{"formula": "lead zirconate titanate 50/50 (Pb2ZrTiO6)", "sg": "P4mm, no. 99", "case": "(001) plane strained biaxially by +0.8%", "xc": "PBEsol", "E(ε) − E(0) [meV per atom]": 0.974, "mean in-plane normal stress in the tension-positive convention [GPa]": 1.486}
{"formula": "SnSi6C7", "sg": "R3m, no. 160", "case": "-1.5% uniaxial strain parallel to [0001]", "xc": "PET-MAD-S 1.6+D3(BJ) (machine-learned potential)", "E(ε) − E(0) [meV per atom]": 3.753, "stress along the uniaxial loading direction (positive for tension) [GPa]": -7.322}
{"formula": "InGaSe2", "case": "sheet, +1.6% uniaxial strain along a shortest lattice vector", "xc": "PBEsol", "E(ε) − E(0) [meV per atom]": 1.704, "σ_2D (uniaxial, tensile positive) [N/m]": 0.858}
{"formula": "Cu2InGaO4", "sg": "P2/m, no. 10", "case": "-3% uniaxial strain parallel to [100]", "xc": "LDA", "E(ε) − E(0) [meV per atom]": 6.233, "stress along the uniaxial loading direction (positive for tension) [GPa]": -5.372}